Simulation summary

Crystal	Symmetry	System	Theory	Result
yttrium osmium bromide (Y₄OsBr₄)	C2/c, #15	rhenium incorporated on the osmium sublattice, 1 in 4	PET-OMat-S (machine-learned potential)	substitutional energy 0.47 eV
GaAl3As2PBi	Cm	-	HSE06	Θ_D (elastic) 338.1 K